Calculated properties

HfSe$_{3}$ in #11 / r2SCAN+D3(BJ) / E$_{form}$ -1.18 eV per atom
Y$_{3}$Pd$_{2}$Al$_{7}$ in #166, Ag at the Pd position, 1 out of 8 / r²SCAN / DOS near E$_{F}$ (about ±0.4 eV) 0.444 states/eV per atom
In$_{5}$AlN$_{5}$As in #1 / LDA / DOS near E$_{F}$ (about ±0.4 eV) 0.072 states/eV per atom
NaYSSe (11$\bar{2}$0) surface in #160, 4.0 Å thin film / HISS / electron affinity (EA) 2.33 eV
SnTiHfS₆ in Cm / LDA (remark: doubtful: it includes the strain energy of another functional's geometry) / E$_{form}$ -1.17 eV per atom
NbMoO4 in I-4m2, neutral O vacancy (next to 1 Mo and 2 Nb), 30-atom cell / r²SCAN / mean outward relaxation of the nearest neighbours around the defect 0.013 angstrom / largest displacement of a host atom 0.151 angstrom
NbCr2S6 in C2/m / rev-vdW-DF2 / computed E$_{gap}$ 0.00 eV
BaOsCoO$_{6}$ (11$\bar{2}$0) surface in #149, 10.2 Å thin film / r²SCAN / electron affinity (EA) 5.22 eV
Y$_{3}$NiZn$_{2}$Al$_{3}$ (10$\bar{1}$0) surface in #189, 18.0 Å thin film / vdW-DF3-opt2 / computed E$_{gap}$ 0.00 eV
Zr$_{3}$TiVAg in #139 / LDA / net spin moment 0.00 Bohr magnetons per atom
Ti2NbRu6Al3 in P-3m1, neutral Nb-on-Ru antisite (next to 4 Al, 3 Nb and 1 Ti), 36-atom cell, from the pure elements / r²SCAN / formation energy 1.76 eV
Ba4CaTe5 in R-3m, (11-20) surface, 4.8 Å film / HSE / surface energy 0.43 J m-2